Computed values

Compound  Symmetry  Case  Functional  Remark  Result
Zn₃Na₂Te₄  P4̄3m  -  LDA  -  formation energy -0.4 eV per atom
Cu2CoSn  Cmcm  -  r²SCAN  doubtful: it includes the strain energy of another functional's geometry  formation energy 0.1 eV per atom
Cd₂Pb₂Se₂TeS  Pm  1/1 superlattice  RPBE  doubtful: it includes the strain energy of another functional's geometry  formation energy -0.4 eV per atom
MoSTe  P6₃mc  -  PBE+D3(BJ)  -  mean clamped-ion dielectric constant 16.46; n_avg (long-wavelength limit, mean over directions) 4.058
Cd₄TeSSe₂  P2/m  2/2 superlattice  GGA-PBE  -  crystallographic density Dx 6.331 g cm⁻³; average nearest-neighbor distance 2.708 Å; cell parameter a 7.425 Å; unit-cell parameter b 4.036 Å; c 13.59 Å; ∠(a, c) of the conventional cell 98.66 degrees
ZrSeTe  -  two-dimensional crystal  rSCAN  -  density of electronic states g(E) within roughly 0.2 eV on either side of the Fermi level 0.192 states/eV per atom
AsSbSe₂Te  -  two-dimensional crystal, double layer, interlayer rotation 180°, Se–Se eclipsed across the interface  PBE+D3(BJ)  doubtful  ionisation energy 5.3 eV
La₄Sb₂F₄BrCl  Pmm2  1/1 superlattice  SevenNet-0 (machine-learned potential)  -  cell volume per atom 23 Å^3/atom
WSSe  -  sheet, two layers, parallel, Se over a hollow  PBE+D3(BJ)  doubtful  conduction band minimum below the vacuum level 4.6 eV
indium monosulfide  -  two-dimensional crystal, bilayer, parallel stacking, S over S  PBE+D3(BJ)  -  ionisation energy 6.2 eV
Ni₄PtCuFe₂  P2/m  2/2 superlattice  GGA-PBE  -  mean interatomic distance between platinum and its 12 nearest neighbouring atoms 2.594 Å; mean interatomic distance between copper and its 12 nearest neighbouring atoms 2.551 Å
SnZnRu₂  P4/mmm  -  PET-OMat-S (machine-learned potential)  -  elastic stiffness c44 82.04 GPa; highest Γ-point phonon frequency of the simulation cell 203.1 1/cm; VRH Poisson's ratio 0.313; isotropic aggregate VP 5.098 km/s; polycrystalline transverse sound velocity 2.660 km/s; Debye characteristic temperature from elastic data 356.7 K
Al₂Pt₂SrBa  Pmm2  2/2 superlattice  GGA-PBEsol  -  cell volume per atom 25 Å^3/atom
Ta3Nb3C2N4  Pmm2  1 + 1 superlattice  GGA-PBEsol  -  density of electronic states g(E) within roughly 0.4 eV on either side of the Fermi level 0.383 states/eV per atom
MgZnSi2O6  Cm  1 + 1 superlattice  revPBE  -  cell volume per atom 10 Å^3/atom
titanium disulfide  -  two-dimensional crystal, double layer, interlayer rotation 180°, S at the Ti top site  LDA  -  E_vac − EF 6.1 eV